Computed values

Formula  Symmetry  System  experiment  Functional  Remark  Result
NaZnSb  P4/nmm  (100) surface, 6.6 Å film  -  r2SCAN  -  E_surf 0.45 J/m²
α-quartz SiO2  P3_121  (0001) surface plane, 12.7-Å-thick slab  SiO2 (amorphous): ionisation energy 9.4 eV  r2SCAN  -  ionization potential (IP) 8.71 eV
tetragonal ordered Cd0.5Zn0.5S  P-4m2  In_Cd center, with 12.5% indium  -  PBE  -  computed widest DOS gap near the Fermi level E_F 1.204 eV; computed E_LUMO − E_HOMO 0.000 eV
Cd3S2Te  P-3m1  (11-20) surface, 6.0 Å film  -  r2SCAN  doubtful: it includes the strain energy of another functional's geometry  E_surf 0.67 J/m²
orthorhombic In2GaP2As  Imm2  (100) surface plane, 8.2-Å-thick slab  -  PBEsol  -  E_surf 0.64 J/m²
3R-MoSSe  R3m  sheet, 4 layers  -  PBE+D3(BJ)  doubtful  E_vac − E_CBM 3.60 eV
NbReS4  -  Ta_Nb center in a sheet, with 25% tantalum  -  PBE  -  E_vac − E_CBM 4.33 eV
SnGe2SeTe2  P3m1  Sb substituting for Se, 1 in 4  -  r2SCAN+rVV10  doubtful: it includes the strain energy of another functional's geometry  substitution energy 1.11 eV
Sc2AuGaTe5  P3m1  neutral Au interstitial, 36-atom cell  -  rev-vdW-DF2  -  maximum host-atom displacement 2.134 Å
YSb  -  slab model of the (001) surface, about 9 Å thick, with lanthanum in place of the outermost yttrium  -  HSE06  doubtful: the step to a band edge, which was taken from another method's bands, may not hold here  workfunction 3.44 eV
In2NAs  P3m1  -  -  r2SCAN+D3(BJ)  -  electronic density of states near the Fermi level (within about 0.4 eV) 0.119 states/eV per atom
LuNaSSe  I41md  (110) surface, 11.9 Å film  -  r2SCAN  -  mean nearest-neighbour (NN) spacing 2.660 Å; film thickness t from the outermost nuclear positions 10.39 Å; minimum distance between any two atoms 2.522 Å
rhombohedral In2GaAlO6  R3  Hg_Ga center, 1/4 substitution  -  MACE-MPA-0 (machine-learned potential)  -  substitution energy 4.94 eV
tetragonal LaAgAl3  I4mm  (100) surface plane, 8.7-Å-thick slab  -  LDA  doubtful: it includes the strain energy of another functional's geometry  E_surf 1.39 J/m²
monoclinic Pt3PdSi4  Pm  As_Si center (site 1 of 4), with 25% arsenic  -  PBE  -  electronic density of states near the Fermi level (within about 0.4 eV) 0.332 states/eV per atom
trigonal Na2SeO3  P321  -  -  r2SCAN  -  computed E_g 4.45 eV